Computed values

[r2SCAN+rVV10] α-cristobalite SiO2(101) with 4.9 single silanols per nm², band of the Si-O stretch of OH bonded to Si (2 modes per cell) at the reacting site after the step O-HfI3* + NH3 → O-HfI2(NH2)* + HI (earlier: HfI4 binds at O-H and loses I as HI), 1.6 nm² cell (remark: such values missed their lab check in r2SCAN+rVV10; the product may have lower forms): intensity-weighted mean harmonic frequency = 973 cm-1, harmonic freq. (deuterated, H → D) = 964 cm-1